Calculated properties

According to r²SCAN, CaPt6B2 in P6/mmm has an enthalpy of formation of -0.64 eV per atom. At the PBEsol+D3(BJ) level, rhombohedral ZnRbSeH in R3̄m shows an enthalpy of formation of -0.62 eV per atom. At the MS2 level, tetragonal CuHfZr in P4/nmm (remark: doubtful: it includes the strain energy of another functional's geometry) shows an enthalpy of formation of -0.14 eV per atom. According to PET-OMat-S (machine-learned potential), TiMoSe4 in P2/m (remark: doubtful: it includes the strain energy of another functional's geometry) has an enthalpy of formation of -0.75 eV per atom. At the SevenNet-0 (machine-learned potential) level, Cu7Pb in Fm-3m shows an enthalpy of formation of 0.22 eV per atom. According to r²SCAN, hexagonal RuMoTi₂N₄ in P6̄m2 has an enthalpy of formation of -0.81 eV per atom. According to r²SCAN, tetragonal Pt₅Mo₃ in P4/mmm has an enthalpy of formation of -0.33 eV per atom. At the LDA level, monoclinic Sc₃LuC₃ in Cc (remark: doubtful: it includes the strain energy of another functional's geometry) shows an enthalpy of formation of -0.51 eV per atom. At the r2SCAN+rVV10 level, Mo2PtS6 in P-3m1 shows an enthalpy of formation of -0.63 eV per atom. At the MS-B86bl level, Co5Pt4Ni in P3m1 (remark: doubtful: it includes the strain energy of another functional's geometry) shows an enthalpy of formation of -0.04 eV per atom. At the r²SCAN level, orthorhombic Ga₂In₃N₃Sb₂ in Imm2 shows an enthalpy of formation of -0.11 eV per atom. At the LDA level, rhombohedral MgCdSeTe in R3m shows an enthalpy of formation of -0.70 eV per atom.